Task: estimate the r2SCAN result for neutral Ta on the Zn site in TaZnAl2 [P4/mmm] (32-atom cell, μi = μi(pure element)).
Answer: formation enthalpy 0.10 eV

Q: What does SevenNet-l3i5 (machine-learned potential) give for a neutral Ag-site vacancy (next to 8 Ag, 2 Mg and 4 Y) in MgY2Ag5 [I4/mmm] (32-atom cell, μi = μi(pure element))?
A: The formation enthalpy is 0.86 eV.

Task: estimate the r2SCAN+SOC result for a neutral Si-site vacancy (next to 3 Rh, 1 Si and 5 Y) in Y3RhSi3 [P-1] (28-atom cell, μi = μi(pure element)) (remark: doubtful: it includes the strain energy of another functional's geometry).
Answer: formation enthalpy 2.59 eV

Q: What does MS0 give for neutral In on the Ga site in InGaAs2 [P-4m2] (32-atom cell, μi = μi(pure element)) (remark: doubtful: it includes the strain energy of another functional's geometry)?
A: The formation enthalpy is 0.20 eV.

Q: What does PET-OMAD-S (machine-learned potential) give for a neutral Ge-site vacancy (site 2 of 7) in Ge7Si4C3 [R3m] (42-atom cell, μi = μi(pure element))?
A: The formation enthalpy is 0.73 eV.

Q: What does rev-vdW-DF2 give for a neutral Ni-site vacancy in Ca2Ni2Zn [Immm] (40-atom cell, μi = μi(pure element)) (remark: doubtful: it includes the strain energy of another functional's geometry)?
A: The formation enthalpy is 0.93 eV.

Task: estimate the PBEsol result for a neutral W-on-Rh antisite in WIr2Rh [Amm2] (32-atom cell, from the pure elements).
Answer: formation enthalpy 0.34 eV

Q: What does MACE-MPA-0+D3(BJ) (machine-learned potential) give for a neutral S-site vacancy in PdSnS [P213] (24-atom cell, μi = μi(pure element))?
A: The formation enthalpy is 2.19 eV.